Simulation summary

According to DFT (PBE), SnPbP₂ [P2/c] (2 + 2 superlattice) has a mean distance from Sn to its 3 nearest neighbours of 2.675 Å and a mean distance from Pb to its 3 nearest neighbours of 2.798 Å.